DFT results

(101̄4)-oriented FeCl₂ surface, reaction Fe* + 2 Cl* + pyridine(g) → Fe vacancy + FeCl2(py)(g) (py = pyridine) at a top Fe atom (originally bonded to 5 Cl), 1.50 nm^2 surface supercell
functional: HSE06-D3(BJ)//r2SCAN+rVV10
remark: not checked against measurements; includes a rearrangement of the surface; the vacancy's form may be peculiar to r2SCAN+rVV10
energy change of the overall reaction per etched atom: 2.15 eV